1. ordered W0.8Mo0.2 (space group C2/m), manganese atom occupying a tungsten lattice site (next to 8 W), 1 in 28: SevenNet-l3i5 (machine-learned potential) substitution energy 0.64 eV